Calculated properties

Compound; System; Functional; Remark; Projectile depth in the 47.3 fs snapshot [angstrom]; Projectile depth in the 72.2 fs snapshot [angstrom]; Projectile depth in the 98.8 fs snapshot [angstrom]; Projectile depth in the 123.9 fs snapshot [angstrom]; Projectile depth in the 150.9 fs snapshot [angstrom]; Projectile depth in the 177.9 fs snapshot [angstrom]
Cl-Si(111) with one Si-Cl bond on each topmost Si atom; one impact of a neutral 50 eV Ar atom, incident along the normal, aimed at a point 0.1 Å from the highest Si atom, on a line that passes 0.10 Å from Cl 2.1 Å above the top and 0.10 Å from Si at the top, slab at 0 K, depths below the host's highest atom, negative above it; r2SCAN molecular dynamics; "the slab is thin for this impact; one trajectory, not a mean"; -3.28; -3.71; -4.19; -4.65; -5.16; -5.67